crystal	case	functional	remark	log10 of the zero-point-corrected forward rate per second (at 125 °C)	log10 of the zero-point-corrected forward rate per second (at 400 °C)	log10 of the zero-point-corrected reverse rate per second (at 125 °C)	log10 of the zero-point-corrected reverse rate per second (at 400 °C)
N DB with three Ga back bonds near the Al2SiO5/(0001) GaN interface	1.1 Å into the GaN from interface 2, the N face, (000-1), of GaN against Al2SiO5, total charge 0, reaction: among the atoms of N• + H2, a step that breaks N-H and forms N-H	r2SCAN+rVV10 + transition-state theory with a kT/h prefactor	one path at one site in one model; a more direct path may be much lower; not checked against measurements	5.0	8.5	5.0	8.5
host O atom near the interface of a-Al2O3 on a-In3GaZn2O8	0.4 Å into the amorphous Al2O3 from interface 2, total charge +1, reaction: O-H → H on another O, sought towards the channel's middle	HISS + transition-state theory with a kT/h prefactor	one path at one site in one model; not checked against measurements	5.3	8.6	-1.8	4.4
a Si dangling bond (backed by three O) near the interface of SiO2 on Si(001)	3.1 Å into the amorphous SiO2 from interface 1, total charge +1, reaction: Si-H + H on an anion → bare Si + H2	HSE06 + transition-state theory with a kT/h prefactor	one path at one site in one model; the H2 is bound to the site; this method missed its lab check	0.3	5.7	10.4	11.6
a Si dangling bond (backed by three O) near the interface of SiO2 on Si0.75Ge0.25(001) strained to Si	3.6 Å into the amorphous SiO2 from interface 2, total charge 0, reaction: Si-H → bare Si + H on a nearby anion	HISS + transition-state theory with a kT/h prefactor	one path at one site in one model; the same calculation in HSE06 missed its lab check	-37.6	-16.7	-2.7	3.9